{"compound": "low-density amorphous structure of InGaZnO4 at 4.75 grams per cubic centimetre", "system": "Zn atom (neighbours O at 1.91, 1.92 and 1.95 Å; H at 1.77 Å; nearest metal Zn at 2.90 Å; 1.69 Å from the defect) at an O vacancy holding one H (charge -1; as H on metal; the missing O was bonded to 1 In and 3 Zn; nearest metals Zn at 1.7 Å, In at 2.0 Å, Zn at 2.3 Å, Zn at 3.1 Å and Zn at 3.2 Å)", "method": "r²SCAN", "remark": "such values missed their lab check; a learned potential made the glass; it may ionize in a larger cell; metals trap two of the electrons, and in HSE06 such forms are almost never as stable as charge +1", "⁶⁷Zn quadrupole coupling C_Q (eQV_zz/h) [MHz]": 22.0, "electric field gradient asymmetry parameter": 0.37}